Pt2B [P63/mmc] by SCAN+rVV10 → N(E) within ~0.4 eV of EF 0.485 states/eV per atom
Al5In3P6Sb2 [#8] by HSE06 → N(E) within ~0.4 eV of EF 0.046 states/eV per atom
Al3Pd3PtGe [#146], neutral vacancy on the Pt sublattice, simulation box of 32 atoms by PBEsol → N(E) within ~0.4 eV of EF 0.217 states/eV per atom
Ta9AsTe17 [#8] by r2SCAN+rVV10+SOC → N(E) within ~0.4 eV of EF 0.374 states/eV per atom